Calculated properties

AgH2F3 [C2/c] by r2SCAN meta-GGA -> magnetization M 0.00 μ_B/atom
CuVF4 [P2_12_12] by r2SCAN+U (remark: the magnetic order is undecided) -> magnetization M 0.33 μ_B/atom
RuPd3P5 [P2_1/c] by r2SCAN+rVV10 -> magnetization M 0.00 μ_B/atom
LuMgTiH7 [P2_1/c] by r2SCAN+rVV10 (remark: the magnetic order is undecided) -> magnetization M 0.00 μ_B/atom
Mn2AuAl [F-43m] by r2SCAN meta-GGA -> magnetization M 0.01 μ_B/atom
Ni8Pt3Zn [P4/mmm] by DFT (PBEsol) (remark: the magnetic order is undecided) -> magnetization M 0.41 μ_B/atom
K2NbSe3 [P63/mcm] by r2SCAN+rVV10 (remark: the magnetic order is undecided) -> magnetization M 0.17 μ_B/atom
RuV2O5 [Cc] by r2SCAN+U -> magnetization M 0.25 μ_B/atom
LiAsSe2 [Pc] by r2SCAN+rVV10 -> magnetization M 0.00 μ_B/atom
ScTiMn4 [R3m] by r2SCAN meta-GGA (remark: the magnetic order is undecided) -> magnetization M 0.62 μ_B/atom
Sn2RuSe6 [P3m1] by r2SCAN+rVV10 -> magnetization M 0.00 μ_B/atom
Co5Pd3 [P4/nmm] by r2SCAN meta-GGA (remark: the magnetic order is undecided) -> magnetization M 1.34 μ_B/atom
Fe3CoBe16Si4 [P-43m] by r2SCAN meta-GGA -> magnetization M 0.04 μ_B/atom
Mn4TiN4 [P-43m] by r2SCAN meta-GGA -> magnetization M 1.11 μ_B/atom
Mg3ZnO4 [I4/mmm] by r2SCAN meta-GGA -> magnetization M 0.00 μ_B/atom
LaBi3O6 [P6/mmm] by r2SCAN+rVV10 -> magnetization M 0.00 μ_B/atom
Cr2TiNb10VO8 [P4/mmm] by r2SCAN meta-GGA -> magnetization M 0.21 μ_B/atom
Ti5CrIn2 [I4/mcm] by r2SCAN meta-GGA -> magnetization M 0.19 μ_B/atom
Bi2IrVTe6 [C2/m] by r2SCAN+rVV10 -> magnetization M 0.00 μ_B/atom
ZrTi3Cr2Mn3Fe3 [P3m1] by r2SCAN meta-GGA (remark: the magnetic order is undecided) -> magnetization M 0.00 μ_B/atom
MnBO3 [C2/c] by r2SCAN+U -> magnetization M 0.80 μ_B/atom
Ca2TaTe4 [Immm] by r2SCAN meta-GGA (remark: the magnetic order is undecided) -> magnetization M 0.14 μ_B/atom
Sr2Ge2Si [Immm] by r2SCAN meta-GGA -> magnetization M 0.00 μ_B/atom
V2Pd7Te2 [Amm2] by DFT (PBEsol) -> magnetization M 0.00 μ_B/atom